DFT results

1. LaThTaO6 in Cc: the learned potential PET-MAD, at its own relaxed structure and not DFT's MLFF-relaxed volume 14.08 Å³/atom, MLFF formation energy at the MLFF-optimized geometry -3.729 eV/atom, MLIP hull distance at the MLIP-optimized geometry 10 meV atom⁻¹
2. CrFeAg2O4 in P2/m, No. 10: r2SCAN cell volume per atom 12.1 Å³/atom
3. V4TiSiSb2 in I4/mcm, No. 140: r2SCAN density ρ 6.81 g/cc, E_hull (compound itself excluded from the hull) 116 meV atom⁻¹, cohesive energy of the solid 4.49 eV/atom, total density of states (TDOS) at EF 0.70 per eV per atom
4. Fe2Ca2NaO5 in C2, No. 5: r²SCAN+U E_form -2.29 eV/atom
5. Sb3O4Cl in P2/c: PBE E_form -1.25 eV/atom
6. MnNa2Se3 in C2/m, No. 12: r²SCAN+rVV10 conduction band edge spin splitting 0.00 eV
7. SrAg2SiS4 in I-42m, No. 121: PBE E_form -0.87 eV/atom
8. Mn2ReLiH6 in R-3, No. 148: r²SCAN+rVV10 cell volume per atom 7.8 Å³/atom
9. Ga3Ir5Nb5As2 in I-4m2, No. 119: r2SCAN total magnetic moment per atom 0.00 μB per atom
10. CrAs2O7 in P-1, No. 2: r2SCAN cell volume per atom 13.3 Å³/atom
11. InAg3K2Te4 in P42/mcm, No. 132: HSEsol cell volume per atom 30.2 Å³/atom
12. Cu3Fe3O8 in R-3m: r2SCAN largest atomic magnetic moment 3.79 μB, volume magnetization μ0M 0.08 T, abs(P(EF)) 100 %, energy of the lowest non-ferromagnetic order relative to the ferromagnetic state -124 meV per magnetic atom
13. Ag3KCsTe4 in I4/mmm, No. 139, spin-paired calculation: r²SCAN+rVV10 density ρ 5.90 g/cc, cohesive energy of the solid 2.88 eV/atom, total density of states (TDOS) at EF 0.527 per eV per atom
14. Sr4ThRu3O12 in P21/c: r2SCAN E_form -2.37 eV/atom
15. Nb2Ta2SrO6 in P4/mmm, No. 123: r2SCAN density ρ 8.68 g/cc, E_hull (compound itself excluded from the hull) 37 meV atom⁻¹, cohesive energy of the solid 6.99 eV/atom, total density of states (TDOS) at EF 0.17 per eV per atom
16. BCl4Br in Cm, No. 8: r²SCAN+D4 density ρ 2.15 g/cc